DFT results

Compound	System	Theory	Remark	Result
reaction Al(CH3CH(CH2)CH3)(EtCp)* → Al(EtCp)* + CH3CH(CH2)CH3* on Al/Ni-terminated NiAl(110)	-	RPBE//rev-vdW-DF2	this method puts whole depositions too far uphill	reaction energy with each species adsorbed separately -0.27 eV
elementary step Ti(CH3CH(CH2)CH3)Br3* → TiBr3* + CH3CH(CH2)CH3* over γ-TiAl(110) with Al termination	-	optB88-vdW//rev-vdW-DF2	this method puts whole depositions too far uphill	reaction energy with each species adsorbed separately 0.20 eV
surface reaction CNH_ads → NH_ads + C_ads over Ru(0001)	-	RPBE//rev-vdW-DF2	not checked against measurements	reaction energy with each species adsorbed separately -0.79 eV
decomposition of adsorbed CH2C(CH)CH2 to adsorbed CH2C(C)CH2 and adsorbed H on the nitrogen-terminated (10-11) face of ε-TaN	-	r2SCAN+rVV10//rev-vdW-DF2	not checked against measurements	reaction energy with each species adsorbed separately -0.23 eV
H-covered Si0.5Ge0.5(001)-2×1	reaction H* + H* → H2(g) (recombinative desorption) at the two atoms of one dimer (Si-H and Si-H), 2.46 nm² cell	ωB97M-V//r2SCAN+rVV10	not checked against measurements; one random arrangement of the alloy	reaction energy to the separated products 2.35 eV; ΔEr to the adsorbed product state, prior to desorption 2.27 eV; product desorption energy 0.07 eV
elementary step SiBrCl2* + * → SiBrCl* + Cl* on NbSi2(10-12) with Si termination	-	rev-vdW-DF2	not checked against measurements	reaction energy with each species adsorbed separately -0.31 eV
adsorbate-free (10-10) surface of wurtzite-type ZnO	reaction MoO2Cl* → MoO2* + Cl* (further dissociation; following MoO2Cl2 → MoO2Cl* + Cl*; the grafted Mo is bonded to two O of the surface), 1.34 nm² slab cell	rev-vdW-DF2//r2SCAN+rVV10	not checked against measurements	reaction energy, E(products) − E(reactants) 0.24 eV; ΔE_rxn, product at the best site found -0.55 eV
SiH4* → SiH3* + H* on Mo(110) precovered with 10.7 O/nm²	simulation cell of 1.12 nm² in the surface plane	optB88-vdW//rev-vdW-DF2	not checked against measurements; an adsorbed state may be short-lived; it may split as it lands; the layer rearranges into a lower form than its reference; the layer rearranges into a higher form than its reference, and a lower one may exist; the layer has a lower arrangement that the search missed	reaction energy with each species adsorbed separately -0.74 eV
SiCl3N(C(CH3)(NCH3))(CH3)* → SiCl2N(C(CH3)(NCH3))(CH3)* + Cl* on the Ni/Si-terminated NiSi(111) surface	-	optB88-vdW//rev-vdW-DF2	not checked against measurements; a lower, chelated state may have been missed	reaction energy with each species adsorbed separately -1.76 eV
amorphous TiO2 surface bearing 4.1 OH groups per nm²	reaction O-H* + MoCl5 → O-MoCl4* + HCl at a full inhibitor layer of ethanol (bound by EtOH + OH* → C2H5O* + H2O; 4.1 per nm²), less one molecule per cell,, lateral cell area: 1.46 nm²	rev-vdW-DF2//r2SCAN+rVV10	not checked against measurements; one patch of a glass that a learned potential made; other bonds change too	overall reaction energy, separated reactants to separated products 0.14 eV
amorphous MoO3 with 4.1 OH/nm² (model of the native oxide on Mo)	reaction HfCp2Me2 → Hf(C5H5)2Me* + Me* (HfCp2Me2 = bis(cyclopentadienyl)dimethylhafnium), lateral cell area: 1.46 nm²	rev-vdW-DF2//r2SCAN+rVV10	not checked against measurements; one patch of a glass that a learned potential made	reaction energy to the adsorbed products, relative to the separated reactants -1.88 eV
acac(ads) + H2O(ads) → Hacac(ads) + OH(ads) on Rh(211)	Hacac: acetylacetone (enol), acac: acetylacetonate	rev-vdW-DF2	not checked against measurements	reaction energy with each species adsorbed separately -0.24 eV
reaction Co(EtCp)* → Co* + (EtCp)* on Co(0001)	-	r2SCAN+rVV10//rev-vdW-DF2	this method puts whole depositions too far uphill	reaction energy with each species adsorbed separately 0.21 eV
amorphous HfO2 surface bearing 6.7 OH groups per nm²	reaction O-H* + HfCp2Me2 → O-Hf(C5H5)2Me* + CH4 (HfCp2Me2 = bis(cyclopentadienyl)dimethylhafnium) at a full inhibitor layer of butanethiol (bound by BuSH + OH* → C4H9S* + H2O; 3.3 per nm²), lateral cell area: 1.19 nm²	optB88-vdW//r2SCAN+rVV10	not checked against measurements; a surface atom is drawn up, over an unknown barrier; one patch of a glass that a learned potential made	reaction energy to the adsorbed products, relative to the separated reactants -0.74 eV
the reaction Si3H8* → SiH3SiH2* + SiH3* on Mo/Si-terminated tetragonal MoSi2(110)	-	RPBE//rev-vdW-DF2	not checked against measurements; an adsorbate has partly split	reaction energy with each species adsorbed separately -0.05 eV
reaction Ir(acac)(CO)2* → Ir(CH3C(O)CC(CH3)O)(CO)2* + H* on Ir(111)	acac: acetylacetonate	rev-vdW-DF2	this method puts whole depositions too far uphill	reaction energy with each species adsorbed separately -0.22 eV
amorphous SiO2 surface bearing 4.1 OH groups per nm²	reaction O-H* + HfCp2Me2 → O-Hf(C5H5)Me2* + CpH (HfCp2Me2 = bis(cyclopentadienyl)dimethylhafnium), lateral cell area: 1.45 nm²	rev-vdW-DF2//r2SCAN+rVV10	not checked against measurements; one patch of a glass that a learned potential made; the slab has a lower form	reaction energy to the adsorbed products, relative to the separated reactants -0.85 eV; overall reaction energy, separated reactants to separated products -0.51 eV; by-product desorption energy 0.34 eV
decomposition of chemisorbed or physisorbed AlClF2 to surface-bound AlClF and F on Al/Co-terminated CoAl(110)	-	optB88-vdW//rev-vdW-DF2	this method puts whole depositions too far uphill	reaction energy with each species adsorbed separately 0.64 eV
dissociation of adsorbed AlH into adsorbed Al and H on the Al-terminated RuAl(100) surface	-	RPBE//rev-vdW-DF2	this method puts whole depositions too far uphill	reaction energy with each species adsorbed separately 0.26 eV
decomposition of chemisorbed or physisorbed C2H6 to surface-bound C2H5 and H on N/Ti-terminated TiN(100)	-	RPBE//rev-vdW-DF2	not checked against measurements	reaction energy with each species adsorbed separately 1.20 eV
reaction Al(EtCp)(CH3)2* → Al(CH3)2* + (EtCp)* on Al/Ir-terminated IrAl(110)	-	optB88-vdW//rev-vdW-DF2	this method puts whole depositions too far uphill	reaction energy with each species adsorbed separately 0.05 eV
splitting of surface-bound SiHOC(CH3)(CHC(CH3)(O)) into surface-bound SiOC(CH3)(CHC(CH3)(O)) and one H adatom on the CsCl-type RuSi(110) slab terminated by Ru and Si	-	optB88-vdW//rev-vdW-DF2	not checked against measurements	reaction energy with each species adsorbed separately 0.40 eV
reaction Ni(dmap)2* + O* → Ni(CH3N(CH3)CH2C(CH3)O)(dmap)* + OH* on Ni(111)	dmap: 1-dimethylamino-2-propoxide	r2SCAN+rVV10//rev-vdW-DF2	this method puts whole depositions too far uphill	reaction energy with each species adsorbed separately -0.10 eV
elementary step CH2OH* + * → HCHO* + H* on Mo5Si3(110) with Si termination	-	RPBE//rev-vdW-DF2	not checked against measurements	reaction energy with each species adsorbed separately -0.83 eV
W(110) with 5.3 Cl per nm² on its terrace	etch step *WCl3 + *Cl → WCl4(g) (the W is an adatom, and takes Cl from the terrace), 1.13 nm² cell	r2SCAN+rVV10	not checked against measurements; the open-shell product is less sure	reaction energy to the separated products 5.21 eV; E_des of the gaseous product 4.72 eV
reaction SiHCl2* → SiHCl* + Cl* on Si-terminated ZrSi2(021) (axes c < a < b)	-	RPBE//rev-vdW-DF2	not checked against measurements	reaction energy with each species adsorbed separately -0.53 eV
N(CH3)2 transfer from adsorbed Al(N(CH3)2)2Br to the Al-terminated Al3Ta(110) surface to leave adsorbed Al(N(CH3)2)Br	-	r2SCAN+rVV10//rev-vdW-DF2	this method puts whole depositions too far uphill	reaction energy with each species adsorbed separately 0.43 eV
amorphous Si36N22C28H54 (SiCN:H, [H] = 39 at.%)	reaction Si-CH3 + CH3OH → Si-OCH3 + CH4 of one molecule with one Si-CH3 bond, for one typical 1.87 Å bond joining the target Si (neighbors: 1 H, 3 C) to the leaving C (neighbors: 3 H, 1 Si, angles to this bond 105°, 113° and 114°)	PBE0-D3(BJ) on r2SCAN+rVV10 geometries	the same calculation in r2SCAN+rVV10 missed its lab check on reaction energies; the glass is a bond-switching model	ΔE_rxn (vs. free molecule + empty glass, by-product removed to the gas phase, negative = favourable) -1.18 eV
the reaction SiF3N(CH3)2* → N(CH3)2* + SiF3* on Si-terminated C49-TiSi2(021) (axes a < c < b)	-	r2SCAN+rVV10//rev-vdW-DF2	not checked against measurements	reaction energy with each species adsorbed separately -0.79 eV
hydroxylated monoclinic ZrO2 (-111) surface with a bridging OH density of 4.5 nm⁻²	reaction O-H* + Hf(NMe2)4 → O-Hf(NMe2)3* + HNMe2 (Hf(NMe2)4 = tetrakis(dimethylamido)hafnium) at a full inhibitor layer of butanal (bound by butanal + H* → C4H9O*; 3.0 per nm²), less one molecule per cell,, lateral cell area: 1.33 nm²	HSE06-D3(BJ)//r2SCAN+rVV10	not checked against measurements	reaction energy to the adsorbed products, relative to the separated reactants -2.15 eV
the reaction cyclo[CCCHCHCH]* → CCHCHCHC* on Al/Sc-terminated Al3Sc(111)	-	r2SCAN+rVV10//rev-vdW-DF2	not checked against measurements	reaction energy with each species adsorbed separately 0.81 eV
elementary step CH3C(O)CHC(CH2)O* → CH3C(CH)O* + CH2CO* on Si-terminated RhSi(011) in the MnP structure (b < a < c setting)	-	rev-vdW-DF2	not checked against measurements	reaction energy with each species adsorbed separately 0.45 eV